Simulation summary

Ba5Ti2N6 in P-1 | HSE06 hybrid DFT | calculated minimum vertical gap between the valence and conduction bands: 2.49 eV | calculated band gap including spin-orbit coupling: 2.42 eV